Computed values

rev-vdW-DF2 run on hydroxylated α-cristobalite SiO2(101) (single silanols, 4.9 OH/nm²), band of the antisymmetric In-C stretch of CH3 bonded to In (one mode per cell) at the reacting site after the step O-H* + InMe3 → O-InMe2* + CH4, cell covering 1.6 square nanometres (remark: not checked against measurements; the product may have lower forms) finished: infrared intensity I_⊥ (per cell, field perpendicular to the surface plane) = 0.0 km/mol
LAK + Landauer transport run on metal stack of fcc Rh(111), 4 atomic planes of hexagonal close-packed Ru(0001), and fcc Rh(111), listed from the bottom up, strained by up to 0.4%, close-packed rows parallel, the two leads twinned (remark: the same calculation in r2SCAN missed its lab check on sharp joins of pure metals; an idealized interface) finished: areal resistance = 0.491 fΩ m², electron reflection coefficient R (mean) = 52.2 %, Landauer–Büttiker conductance per unit area = 1.064 ×10¹⁵ S/m²
r2SCAN+rVV10//rev-vdW-DF2 run on reaction CH2NH2* → CH2NH* + H* on Si-terminated ZrSi2(021) (axes c < a < b) (remark: the same calculation in rev-vdW-DF2 missed its lab check) finished: activation energy from the adsorbed reactant = 1.42 eV
harmonic transition-state theory on r2SCAN+rVV10//rev-vdW-DF2 run on the reaction SiIN(C(CH3)(NCH(CH3)2))(CH(CH3)2)* → SiN(C(CH3)(NCH(CH3)2))(CH(CH3)2)* + I* on Ni/Si-terminated NiSi(111) (remark: the same calculation in rev-vdW-DF2 missed its lab check on barriers; the saddle has no imaginary mode on a rigid slab) finished: log10 of the site-normalized backward rate constant in s⁻¹ at unit coverages, 300 °C = 1.3
LC-ωPBE-D3(BJ)/SMD//B3LYP-D4 with no outer waters run on the aqueous conversion of [Co(C3H2O4)(H2O)4] (octahedral, quartet, ligand bound by 2 carboxyl O) to [Co(C3H2O4)(H2O)3] (trigonal bipyramidal, quartet, ligand bound by 2 carboxyl O), balanced by liquid water; ligand, in any protonation state: malonate (remark: not checked against measurements) finished: standard-state Gibbs free energy change (25 °C) = 4.0 kJ/mol
rev-vdW-DF2//r2SCAN+rVV10 run on NH/anatase-TiO2(101), clean surface, molecularly adsorbed at 0.86 per nm² (remark: not checked against measurements; a bond of the surface opens) finished: binding energy to the surface (negative if bound) = -2.08 eV
LDA run on tetragonal (P42/nmc) ZrO2, clamped to the polar phase's (101) plane at 0% biaxial strain, in its own lowest orientation (remark: not checked against measurements) finished: ε_∞ (mean) = 5.59
HSE06 run on Al-doped wurtzite ZnO with Al on 8.33% of cation sites and charge-compensating vacancies on 4.17% of cation sites, fully relaxed, single Zn42Al4O48 SQS (remark: the same calculation in r2SCAN+rVV10 missed its lab check) finished: ε∞ (E ⊥ c) = 3.54, ε_∞,∥ = 3.59